Compound, Space group, System, Functional, Remark, Formation energy [eV]
Y4P3Se, I4/mmm, "neutral P vacancy (site 1 of 2), 32-atom simulation cell, with respect to the elemental phases", r2SCAN+SOC, -, 4.24
Al2ZnNi2, P4/mbm, "neutral Ni-on-Zn antisite defect, 30-atom simulation cell, with respect to the elemental phases", GGA-PBEsol, -, -0.04
Ga3Co2, P-3m1, "neutral Ga-on-Co antisite defect, gallium-rich, 30 atoms/cell", GGA-PBEsol, -, -0.41
Cs2TeCl4Br2, I4/mmm, "neutral Br-on-Cl antisite defect, 36-atom simulation cell, with respect to the elemental phases", MACE-MPA-0+D3(BJ) (machine-learned potential), -, 0.25
ZrFeZn4, F-43m, "neutral Zr vacancy, 24-atom cell, from the pure elements", MACE-MPA-0 (machine-learned potential), -, 1.87
InZn2Au2, P4/mbm, "neutral In vacancy, 30-atom simulation cell, with respect to the elemental phases", GGA-PBEsol, -, 0.21
Y2BaO4, Fd-3m, "neutral Y interstitial, 28-atom simulation cell, with respect to the elemental phases", GGA-PBEsol, "doubtful: the cell, or its vacuum, may be too small for this result", 2.51
Ga6InP3As4, P1, "neutral As vacancy (site 1 of 4), 28-atom simulation cell, with respect to the elemental phases", r2SCAN+D3(BJ), -, 3.77
MoRh2Zn, P4/mmm, "neutral Zn-on-Mo antisite, 32-atom cell, from the pure elements", PET-OMAD-S (machine-learned potential), -, 0.14
Ir4Y2GeSi3, P-4m2, "neutral Ir vacancy (site 2 of 3), 30-atom simulation cell, with respect to the elemental phases", PET-MAD-S 1.6 (machine-learned potential), -, 2.52
Zr4Hf3N7, R3, "neutral Zr vacancy (site 2 of 2), 28-atom simulation cell, with respect to the elemental phases", r2SCAN+rVV10, doubtful: it includes the strain energy of another functional's geometry, 2.16
PtPdGe, P31m, "neutral Pt-on-Ge antisite defect (next to 3 Pd and 6 Pt), 27-atom simulation cell, with respect to the elemental phases", r²SCAN, -, 3.05
Ni3Ta, P63/mmc, "neutral Ta vacancy, nickel-rich, 24 atoms/cell", MACE-MPA-0 (machine-learned potential), -, 1.49
Al2TiHf, P4/mmm, "neutral Ti-on-Hf antisite defect, 32-atom simulation cell, with respect to the elemental phases", r2SCAN+SOC, doubtful: it includes the strain energy of another functional's geometry, -0.06
AlZnPdBa, R3m, "neutral Zn-on-Al antisite defect, 32-atom simulation cell, with respect to the elemental phases", GGA-PBEsol, -, 0.29
AlRhRuSi, F-43m, "neutral Al-on-Si antisite defect, 32-atom simulation cell, with respect to the elemental phases", SCAN, doubtful: it includes the strain energy of another functional's geometry, -1.46
Al2Zn3S5Se, R3, "neutral Al-on-Zn antisite defect, 33-atom simulation cell, with respect to the elemental phases", SevenNet-l3i5 (machine-learned potential), -, -0.23
BiAg3Au4, Pmma, "neutral Ag vacancy (site 3 of 3), 32-atom simulation cell, with respect to the elemental phases", SCAN+rVV10, doubtful: it includes the strain energy of another functional's geometry, 0.44
Nb2ScSi2, P4/mbm, "neutral Si vacancy, 30-atom simulation cell, with respect to the elemental phases", rMS-RPBEl, doubtful: it includes the strain energy of another functional's geometry, 3.65
ZrTa2C3, Immm, "neutral B interstitial, 30-atom cell, from the pure elements", MACE-MPA-0 (machine-learned potential), -, 3.15
Hf3ScN4, Pm-3m, "neutral N vacancy (next to 6 Hf), 32-atom simulation cell, with respect to the elemental phases", LDA, doubtful: it includes the strain energy of another functional's geometry, 4.50
Hf4C3S, P63/mmc, "neutral C vacancy (site 1 of 2), 48-atom simulation cell, with respect to the elemental phases", r²SCAN, -, 2.02
BaNa2SiSe4, I-42m, "neutral Se-on-Si antisite defect, 32-atom simulation cell, with respect to the elemental phases", r2SCAN+D4, -, 3.43
CrZnPO5, P-1, "neutral Zn vacancy, 32-atom simulation cell, with respect to the elemental phases", GGA-PBEsol, -, 1.58
VHf2Ba3O9, P-3m1, "neutral vanadium interstitial, 30-atom simulation cell, with respect to the elemental phases", SOGGA, doubtful: it includes the strain energy of another functional's geometry, 3.85
RuWHfC, P-6m2, "neutral H interstitial, 32-atom simulation cell, with respect to the elemental phases", PET-MAD-S 1.6 (machine-learned potential), -, -0.35
Al3GaPSb3, R3m, "neutral P-on-Al antisite defect (site 2 of 3), 32-atom simulation cell, with respect to the elemental phases", r²SCAN, -, 2.03
SnSi4C3Ge2, P3m1, "neutral Si-on-C antisite defect (next to 3 Si and 1 Sn), 30-atom simulation cell, with respect to the elemental phases", r²SCAN, -, -1.00
InAg2Sr5, Fmmm, "neutral In-on-Ag antisite defect (site 2 of 2), 32-atom simulation cell, with respect to the elemental phases", GGA-PBEsol, doubtful: a label or description may not fit the structure that was computed, -0.13
Mo7Ti, P4/mmm, "neutral Mo vacancy (site 3 of 4), molybdenum-rich, 32 atoms/cell", SevenNet-l3i5 (machine-learned potential), -, 3.37
TiMo3Se4Te4, P3m1, "neutral Te-on-Se antisite (site 4 of 4), 36-atom cell, from the pure elements", HSE06, doubtful: it includes the strain energy of another functional's geometry, 0.72
HgI2, -, "neutral I vacancy (site 1 of 3) in a sheet, mercury-rich, 24 atoms/cell", LDA, doubtful: it includes the strain energy of another functional's geometry, 1.56